compound & symmetry & theory & result \\
\hline
Mn$_3$AlB$_4$ & Pmmm & r2SCAN & d$_{NN}$(B–B) 1.75 Å; d$_{NN}$(Mn–B) 2.16 Å; d$_{NN}$(Al–B) 2.28 Å \\
ScZrSb2 & I41/amd & r2SCAN+rVV10 & d$_{NN}$(Sc–Sb) 2.91 Å; d$_{NN}$(Zr–Sb) 2.91 Å \\
Cs$_2$Ba$_2$TeO$_6$ & C2/m & r2SCAN & d$_{NN}$(Te–O) 1.96 Å; d$_{NN}$(Ba–O) 2.66 Å; d$_{NN}$(Cs–O) 2.98 Å \\
CoMnCrO4 & P4122 & r2SCAN+U & d$_{NN}$(Mn–O) 1.94 Å; d$_{NN}$(Co–O) 1.96 Å; d$_{NN}$(Cr–O) 1.96 Å \\
pyrochlore Dy$_2$Ru$_2$O$_7$ & - & r2SCAN & d$_{NN}$(Ru–O) 2.00 Å; d$_{NN}$(Dy–O) 2.20 Å \\
TiMo & Cmmm & r2SCAN & d$_{NN}$(Ti–Mo) 2.66 Å \\
MgCr$_3$(SO$_4$)$_3$(SeO$_4$)$_3$ & P1 & r2SCAN+U & d$_{NN}$(S–O) 1.45 Å; d$_{NN}$(Se–O) 1.61 Å; d$_{NN}$(Cr–O) 1.91 Å; d$_{NN}$(Mg–O) 2.02 Å \\
Ba$_2$NpO$_2$(PO$_4$)$_2$ & C2/m & r2SCAN+U & d$_{NN}$(P–O) 1.52 Å; d$_{NN}$(Np–O) 1.76 Å; d$_{NN}$(Ba–O) 2.66 Å \\